{"formula": "low-density a-InGaZnO4 (ρ = 4.75 g/cm³)", "case": "In atom (bonded to 5 O; 2.66 Å from the defect) at interstitial H (charge +1; as a hydroxyl; nearest metals In at 2.5 Å, In at 2.5 Å, Zn at 2.6 Å, In at 2.7 Å and In at 2.7 Å)", "xc": "r²SCAN", "remark": "such values missed their lab check, which had only other elements; a learned potential made the glass", "quadrupole coupling C_Q of ¹¹⁵In [MHz]": 344, "field-gradient asymmetry η": 0.51}
{"formula": "SiO2(101) (α-cristobalite) with a surface hydroxyl density of 4.9 nm⁻² in the form of single silanols", "case": "etch step (*O)2SiF2 + H(g) → (*O)SiHF2 + *O• (H• breaking the Si-O back bond, from the Si side; once the site has reacted with 1 HF), lateral cell area of 1.63 nm²", "xc": "r2SCAN+rVV10", "Si-H distance at the transition state (a bond that the reaction forms) [Å]": 1.51, "Si-O distance at the transition state (a bond that the reaction breaks) [Å]": 1.86, "lower bound on the transition state's imaginary frequency [cm-1]": 456}